| crystal | functional | C44 [GPa] | ν_VRH | speed of sound (longitudinal, polycrystalline) [km/s] | transverse acoustic velocity vT in polycrystalline form [km/s] | Debye temperature derived from elastic moduli [K] |
|---|---|---|---|---|---|---|
| B2 AgSc | PBEsol | 48.83 | 0.325 | 4.622 | 2.354 | 292.3 |